Calculated properties

| Formula | Space group | Case | Method | Result |
|---|---|---|---|---|
| trigonal HfTiTe₄ | P3̄m1 | Oᵢ⁰ center, 24-atom supercell, elemental reference states | r2SCAN+rVV10 | formation energy E_f -2.39 eV |
| Be4CuAl | Cm | under -4.5% of biaxial strain in the (110) plane | DFT (PBE) | lattice parameter along the a axis 7.356 Å; b 4.142 Å; lattice parameter c 4.450 Å |